When Fe3SnGe [No. 166] is calculated with MS-B86bl (remark: doubtful: it includes the strain energy of another functional's geometry), the ΔHf is -0.12 eV/atom.

When SrGeF6 [Fm-3m] is calculated with PET-MAD-S 1.6 (machine-learned potential), the ΔHf is -3.32 eV/atom.

When Hf4CuZn [P4/mcc] is calculated with BEEF-vdW (remark: doubtful: it includes the strain energy of another functional's geometry), the ΔHf is -0.07 eV/atom.

We ran HSE on La4Al3O10 [No. 139] and found that its ΔHf is -3.34 eV/atom.

We ran GGA-PBEsol on ScAuZn [No. 189] and found that its ΔHf is -0.65 eV/atom.

When Hf2Nb2SeS3Te4 [P1] is calculated with HSE06+D3(BJ) (remark: doubtful: it includes the strain energy of another functional's geometry), the ΔHf is -1.03 eV/atom.

We ran LDA on silicon mononitride [No. 58] (remark: doubtful: it includes the strain energy of another functional's geometry) and found that its ΔHf is -1.19 eV/atom.

When Pd3S [Cmcm] is calculated with GGA-PBEsol, the ΔHf is -0.27 eV/atom.